Calculated properties

DD-PBE0 on HSE06 geometries predicts that a defect pair of the hydrogen interstitial and the hydrogen interstitial in θ-alumina (charge +1, spin 1/2, about C1 symmetry, nucleus: O with 1 H at 1.55 Å and 3 Al at 1.78 to 1.93 Å, 1.55 Å from the atom with the most spin) (remark: this charge is never the stable one) has an isotropic ¹⁷O hyperfine coupling a of -134 MHz, an axial ¹⁷O hyperfine coupling b (A∥ = a + 2b) of -29.9 MHz, a quadrupole coupling eQVzz/h of ¹⁷O of -0.83 MHz and a net spin on the atom (in its Voronoi cell) of 0.178 electrons.
DFT (PBEsol) gives the band of the C-H stretch of CH3 bonded to N (one mode per cell) at the reacting site after the step Hf-O-H* + SiH(NMe2)3 → Hf-O-SiH(NMe2)2* + HNMe2 (earlier: HfCl4 binds at O-H and loses Cl as HCl, then H2O replaces the grafted group's Cl with OH, releasing HCl (three times)) on α-cristobalite SiO2(101) with 4.9 single silanols per nm² (1.6 nm² cell) (remark: such values missed their lab check in r2SCAN+rVV10; the product may have lower forms) a harmonic wavenumber of 2965 cm-1.
harmonic transition-state theory on r²SCAN+rVV10//rev-vdW-DF2 predicts that the reaction Si2H6* → SiH3SiH2* + H* on Si-terminated PtSi(011) (axes b < a < c) precovered with 15.8 Si per nm² (1.58 nm² cell) (remark: the same calculation in rev-vdW-DF2 missed its lab check on clean surfaces' barriers; the surface itself rearranges; the layer rearranges into a lower form than its reference; an adsorbed state may be short-lived; the search may have missed a lower arrangement of the layer) has a log10 of the backward rate constant in s⁻¹ (300 °C, per site at unit coverages) of -4.3.
rev-vdW-DF2//r²SCAN+rVV10 gives the reaction AsH2C(CH3)3(g) → AsHC(CH3)3* + H* (dissociative adsorption) at two atoms of one trimer (bare As and bare As) on clean InAs(111)B-2×2 (1.92 nm² cell) (remark: not checked against measurements) an adsorption energy before reaction (negative if bound) of -0.43 eV and a reaction energy (from the separated reactants to the product) of -0.28 eV.
RPBE//rev-vdW-DF2 predicts that the reaction Mo(N(CH3)2)4(NH2)* + H* → Mo(N(CH3)2)3(NH2)* + HN(CH3)2* on Mo/N-terminated β-Mo2N(001) (remark: this method puts whole depositions too far uphill) has a reaction energy (each species adsorbed separately) of -1.42 eV.
r²SCAN+rVV10 predicts that a substitutional lead impurity at the cadmium site in cubic cadmium telluride has a unpaired electrons (charge +2) of 0.0, a unpaired electrons (charge +1) of 1, a unpaired electrons (charge 0) of 0.0 and a local moment on the Pb atom (charge +1, in its PAW sphere) of 0.07 μB.
rev-vdW-DF2 predicts that Pd on 1L 1T-PtSe2 (one adsorbed atom) (remark: the same calculation in r2SCAN+rVV10 missed its lab check on barriers) has a hopping diffusion barrier in the easiest direction of 0.188 eV.
r²SCAN+rVV10 gives Sc/V-codoped ZrO2 in the antipolar Pbca phase, 9.38 cation% Sc and 9.38 cation% V (zero external stress, random alloy modelled by one Zr26Sc3V3O64 SQS) an effective coordination number of O of 3.3 and a mean bond length of O of 2.105 Å.